Compound & Space group & System & Method & V/N [Å^3/atom] \\
\hline
WTiO$_4$ & #113 & - & PBEsol & 10.8 \\
tetragonal La₂MnAlS₆ & P4/mmm, no. 123 & - & PBEsol & 19.4 \\
Ga$_4$P$_3$As & #8 & under uniaxial strain of +1.5% in the [010] direction & PBE & 21.7 \\
SrCaZr2O6 & Fm-3m & - & r2SCAN & 14.1 \\
ZnCdNi$_4$O$_8$ & #216 & - & LDA & 9.9 \\
CoPdCu & #164 & - & PBEsol & 12.3 \\
WVS4 & P-3m1 & -1% biaxial strain in the (0001) plane & PBE+D3(BJ) & 16.6 \\
Al$_3$As$_2$P & #156 & - & GFN1-xTB (tight binding) & 21.5 \\